crystal & case & functional & remark & result \\
\hline
α-cristobalite SiO2(101) with 4.9 single silanols per nm² & band of the rock of CH3 bonded to O (4 modes per cell) at the reacting site after the step O-H* + Si(nPr)(OMe)3 → O-Si(nPr)(OMe)2* + MeOH, 1.6 nm² cell & DFT (PBEsol) & not checked against measurements; the product may have lower forms; rough, from few k-points & sum of the two in-plane components of the infrared intensity per cell 110 km/mol \\
clean Si(001)-(2×1) surface & band of the Si-H stretch of SiH bonded to three Si (one mode per cell) at the reacting site after the step SiH2Cl2(g) → SiHCl2* + H* (at the two atoms of one dimer (bare Si and bare Si)), A_cell = 2.4 nm² & r²SCAN+rVV10 & not checked against measurements; this method's intensities are noisy on Si and Ge, and weak ones by twofold or more; the product may have lower forms & infrared intensity per cell for polarization perpendicular to the surface 7.5 km/mol \\
β-Si₃N₄(0001) covered with NH₂ (6.0 nm⁻²) and NH (6.0 nm⁻²) & band of the N-H stretch of NH bonded to two Si (one mode per cell) at the reacting site before the step N-HfCl3* + NH3 → N-HfCl2(NH2)* + HCl (earlier: HfCl4 binds at N-H and loses Cl as HCl), A_cell = 1.5 nm² & DFT (PBEsol) & not checked against measurements & infrared intensity per cell for polarization perpendicular to the surface 15 km/mol \\